Simulation summary

compound; case; method; theoretical energy band gap [eV]
TiBr2; sheet; HSE06; 0.8